First-principles data

crystal, case, method, remark, most stable defect charge state with the Fermi energy at the amorphous InGaZn4O7 valence-band edge [e], stable charge state with the Fermi level at the conduction band minimum of a-InGaZn4O7 [e]
interstitial O near the interface of amorphous Al2O3 on amorphous InGaZn4O7, "5.1 Å into the amorphous Al2O3 from interface 1, bonded to 3 Al at charge 0, bonded to 3 Al at charge -2", TASK, one site in one model; shallow levels aren't counted; the defect moves or rebonds away from this site, 0.00, -2